Simulation summary

compound & system & theory & remark & ΔE$_{rxn}$ of the bare slab with NH$_{3}$, evolving H$_{2}$O, per O exchanged for NH (negative if exothermic) [eV] \\
\hline
isolated slab with 6 metal-atom layers built from bulk ferroelectric Pca21 HfO$_{2}$ in the (010) orientation & polar c axis, 2 NH substituting for O per face in a 26 Å² surface cell & r²SCAN+rVV10 & not checked against measurements; the bare film is only metastable & 0.892 \\